Calculated properties

zinc molybdenum oxide (#13), substitutional H impurity at the O site (H_O) (2-fold site), 1 in 16 by r²SCAN -> total magnetic moment per cell 1 μB
BaTaRhO₆ (#149), substitutional Cl impurity at the O site (Cl_O), 16.7% Cl by r²SCAN -> total magnetic moment per cell 1 μB, maximum local spin moment 0.545 μB
Cu2HgSiS4 (Pmn21), Co substituting for Hg, 1 in 4 by PBEsol -> total magnetic moment per cell 3 μB, maximum local spin moment 2.021 μB
Cu2MnSiSe4 (Pmn21), Bi substituting for Si, 1 in 4 by LDA -> total magnetic moment per cell 19 μB, maximum local spin moment 4.300 μB
sodalite-type C4A3, substitutional Mo impurity at the Ca site (Mo_Ca), 1 in 8 by PBEsol -> total magnetic moment per cell 4 μB, maximum local spin moment 1.997 μB
SiC2N4 (Pn-3m), Ir substituting for Si, 1 in 8 by PBEsol -> total magnetic moment per cell 1 μB, maximum local spin moment 0.399 μB
PbVAsO₆ (#149), neutral native vanadium interstitial, 27-atom cell by LDA+U -> total magnetic moment per cell 5.001 μB, maximum local spin moment 1.845 μB
Ca₂PtO₄ (#55), substitutional N impurity at the O site (N_O) (next to 2 Pt), 1 in 16 by GAM -> total magnetic moment per cell 0.999 μB, maximum local spin moment 0.481 μB
RbCu2VS4 (Ama2), P substituting for S (next to 2 Cu and 1 V), 1 in 16 by r²SCAN -> total magnetic moment per cell 1 μB
metacinnabar (mercury(II) sulfide), substitutional Au impurity at the Hg site (Au_Hg), 1 in 27 by HSE06 (remark: doubtful: the run may have ended in a false, metastable or unconverged electronic or spin state) -> total magnetic moment per cell 3 μB, maximum local spin moment 0.287 μB
Ba2LaTaO6 (R-3), Eu substituting for La, 1 in 4 by PBEsol -> total magnetic moment per cell 6 μB, maximum local spin moment 5.943 μB
BaV₂P₄O₁₄ (#2), substitutional Cl impurity at the O site (Cl_O) (site 5 of 7), 1 in 28 by PBEsol -> total magnetic moment per cell 9 μB, maximum local spin moment 1.799 μB
Ba₂PbRuO₆ (#87), neutral O-site vacancy (V_O) (6-fold site), 30-atom cell by HSE06 -> total magnetic moment per cell 9.058 μB, maximum local spin moment 1.875 μB
PdSi₃P₄ (#121), neutral P-site vacancy (V_P), 32-atom cell by LDA (remark: doubtful) -> total magnetic moment per cell 0.000 μB, maximum local spin moment 0.000 μB
KIBr2 (R-3m), neutral Br vacancy, 28-atom cell by LDA -> total magnetic moment per cell 1 μB, maximum local spin moment 0.568 μB
ordered Ba₀.₅Sr₀.₅TlI₃ (#146), neutral Ba-on-Tl antisite (Ba_Tl) (site 2 of 2), 30-atom cell by PBEsol -> total magnetic moment per cell 1 μB, maximum local spin moment 0.276 μB
Hg3Zn5S5Se3 (P3m1), neutral Hg vacancy (site 3 of 3), 48-atom cell by r²SCAN (remark: doubtful) -> total magnetic moment per cell 0.222 μB, maximum local spin moment 0.052 μB
germanium(IV) selenide (#122), substitutional Cr impurity at the Ge site (Cr_Ge), 1 in 10 by PBEsol -> total magnetic moment per cell 2 μB, maximum local spin moment 1.868 μB
Cd₈PS₅Te₂ (#111), far pair by TM (remark: doubtful) -> total magnetic moment per cell 0.462 μB, maximum local spin moment 0.106 μB
stannite Cu2ZnSiTe4 (I-42m), Nb substituting for Si, 1 in 4 by PBEsol (remark: doubtful: the moment doesn't fit the electron count, so bands are partly filled on this k-mesh) -> total magnetic moment per cell 0.778 μB, maximum local spin moment 0.596 μB
ordered Cd₀.₅Zn₀.₅In₂O₄ (#12), neutral In-site vacancy (V_In) (6-fold site), 28-atom cell by DD-RSH-CAM -> total magnetic moment per cell 3 μB, maximum local spin moment 0.812 μB
Cs₂K₂HgAs₂ (#166), neutral Cs-site vacancy (V_Cs), 28-atom cell by PBEsol (remark: doubtful) -> total magnetic moment per cell 0.095 μB, maximum local spin moment 0.006 μB
alpha-trisilicon tetranitride, substitutional Au impurity at the Si site (Au_Si) (site 2 of 2), 1 in 12 by TM (remark: doubtful) -> total magnetic moment per cell 0.500 μB, maximum local spin moment 0.101 μB
Mg₂CdTeO₆ (#146), neutral Mg-site vacancy (V_Mg) (site 2 of 2), 40-atom cell by PBEsol+D3(BJ) -> total magnetic moment per cell 1.992 μB, maximum local spin moment 0.150 μB
In₂Ga₄As₅Sb (#6), substitutional Fe impurity at the Ga site (Fe_Ga) (site 1 of 4), 1 in 8 by r²SCAN (remark: doubtful: the moment doesn't fit the electron count, so bands are partly filled on this k-mesh) -> total magnetic moment per cell 4.333 μB, maximum local spin moment 3.495 μB
NbGe2 (P3212), Mn substituting for Nb, 1 in 9 by optB86b-vdW (remark: doubtful) -> total magnetic moment per cell 1.742 μB
CaWO4 (C2/c), Hf substituting for Ca, 1 in 4 by AM05 (remark: doubtful: the moment doesn't fit the electron count, so bands are partly filled on this k-mesh) -> total magnetic moment per cell 1.108 μB, maximum local spin moment 0.762 μB
2H graphite (carbon), substitutional Co atom (Co_C) (site 1 of 2), 3.57% Co by AK13 -> total magnetic moment per cell 1 μB, maximum local spin moment 1.001 μB
Sr₂GeSe₄ (#40), substitutional As impurity at the Se site (As_Se) (3-fold site), 1 in 16 by r²SCAN -> total magnetic moment per cell 1 μB, maximum local spin moment 0.392 μB
boron nitride (#187), substitutional Au impurity at the B site (Au_B) (site 1 of 2), 5.56% Au by PBEsol+SOC -> total magnetic moment per cell 1.948 μB, maximum local spin moment 0.405 μB, largest orbital moment magnitude on any atom 0.065 μB
CsNa₂CuO₂ (#139), neutral Cs-site vacancy (V_Cs), 30-atom cell by r²SCAN -> total magnetic moment per cell 1 μB, maximum local spin moment 0.103 μB
barium dibromide (#157), neutral H at an interstitial site (Hᵢ), 27-atom cell by PBEsol -> total magnetic moment per cell 1 μB, maximum local spin moment 0.219 μB